At the HSE level, Hf₄ZrFe₅ [P4/mmm, tetragonal] shows a volume of 15.5 Å³/atom.
According to ωB97X, C₂H₆Br₅SeTa [Cmc2₁, orthorhombic] has a calculated band gap of 7.61 eV.
At the mBEEF level, InAl₃Sb₂As₂ [R3m, rhombohedral] (-0.75% biaxial strain in the (0001) plane) shows a calculated smallest direct gap of 0.190 eV.
According to r²SCAN, CaWAs3 [C2/m] (on the lattice of BaWAs3) has a mean distance to the nearest neighbour of 2.566 Å and a mean distance from the Ca site to its 13 nearest neighbours of 3.534 Å.
At the DD-RSH-CAM level, Mg₂TiSiN₄ [Pmn2₁, orthorhombic] (+1.5% biaxial strain in the (001) plane, other dimensions held) shows a calculated band gap of 4.63 eV.
According to DD-r2SCANH, KBaP [F-43m, cubic] (-1.2% biaxial strain in the (110) plane) has a calculated band gap of 2.21 eV.
According to r²SCAN, In7Te [Fm-3m] (+1.6% uniaxial strain along [111], other dimensions held) has an energy relative to the unstrained cell of 1.259 meV/atom and a uniaxial stress, positive in tension of 0.933 GPa.
According to HSE, Cu₄In₂Al₂S₆TeSe [P1, triclinic] (at 0.5 GPa) has a calculated band gap of 1.85 eV.
At the PET-OMat-S (machine-learned potential) level, LiTiSe2 [P-3m1] (at 4 GPa) shows a shear modulus (Hill average) of 41.79 GPa, a Young's modulus (Hill average) of 103.5 GPa, an elastic constant C11 of 120.8 GPa, an elastic constant C12 of 35.17 GPa, an elastic constant C13 of 43.35 GPa and an elastic constant C33 of 106.4 GPa.
According to r²SCAN, TiAg₆Al [Pmm2, orthorhombic] has a density of states within about 0.2 eV of the Fermi level of 0.401 states/eV per atom, a spin polarisation near the Fermi level of 23.54 % and a largest spin moment on one atom of 0.757 μB.
According to r²SCAN, Ni₃In₂Se₂ shandite (+2% biaxial strain in the (0001) plane, other dimensions held) has a density of states within about 0.2 eV of the Fermi level of 0.518 states/eV per atom, an energy relative to the unstrained cell of 6.928 meV/atom and a mean in-plane stress, positive in tension of 3.247 GPa.
At the LAK level, WNb₂S₆ [P-6m2, hexagonal] shows a calculated band gap of 0.00 eV.
According to GGA-PBEsol, TaIr₃O₈ [R-3, rhombohedral] has a lowest optical phonon at the zone centre (negative if imaginary) of -59.43 cm⁻¹.
At the GGA-PBEsol level, Li3VO4 [I-43m] shows a Poisson's ratio (Hill average) of 0.210, a longitudinal speed of sound in a polycrystal of 7.485 km/s, a transverse speed of sound in a polycrystal of 4.534 km/s and an elastic Debye temperature of 736.7 K.
At the AM05 level, SrPtGa2Ge [I4mm] (at 10 GPa) shows a density of states within about 0.2 eV of the Fermi level of 0.354 states/eV per atom.
At the r²SCAN level, B11 TiAu [P4/nmm] (+2% biaxial strain in the (001) plane) shows a strain normal to the (001) plane of -2.198 %.
At the GGA-PBEsol level, UAuCu₄ [F-43m, cubic] (remark: doubtful: a reported test of magnetic order or of stability may not show what is said of it) shows a largest spin moment on one atom of 1.340 μB.
According to r²SCAN, FeCo₃Zn₄ [P4/mmm, tetragonal] (+1.5% biaxial strain in the (001) plane) has a strain normal to the (001) plane of -1.963 %.
According to TASK, 3R-LaCuO₂ (-1.5% biaxial strain in the (11-20) plane) has a calculated band gap of 3.16 eV.
At the DFT-LDA level, Hf₂NbSnS₈ [P2/m, monoclinic] (-2% uniaxial strain along [001]) shows a calculated band gap of 0.00 eV.
At the HSE06+D3(BJ) level, C₁₂H₁₂Cl₄AuN₂ [P-1, triclinic] (at 1 GPa) shows a calculated band gap of 0.00 eV.
According to LAK, K₂O (potassium oxide) [Pnma, orthorhombic] has a median energy of the optical transitions of 7.333 eV.
According to rSCAN, Rb₂SBr₄ [I4/mmm, tetragonal] (+1.5% shear strain between [100] and [001]) has a mean electron mass of 0.75 m_e.
According to EV93, Cs2SiS3 [C2/m] (+3% uniaxial strain along [100], other dimensions held) has a mean electron mass of 1.47 m_e.